r²SCAN+rVV10 gives the reaction C3H9Si* + H2 → C3H10Si + H* at a full inhibitor layer of hexamethyldisilazane (bound by SiMe3(NHSiMe3) + H* → SiC3H9* + SiC3H11N; 2.8 per nm²) on amorphous SiO2 film surface with an areal OH density of 4.1/nm² (1.45 nm² cell) (remark: one patch of a glass that a learned potential made; the slab has a lower form) a dTS(Si–H) of the bond formed in the reaction of 1.72 angstrom, a dTS(H–O) of the bond formed in the reaction of 1.26 angstrom, a H-H distance at the transition state, for a bond that the reaction breaks of 0.95 angstrom, a dTS(Si–O) of the bond cleaved in the reaction of 2.10 angstrom, a lower bound on the magnitude of the imaginary vibrational frequency at the transition state of 989 cm-1 and a ZPE correction to ETS (reference: separated reactants) of 0.10 eV.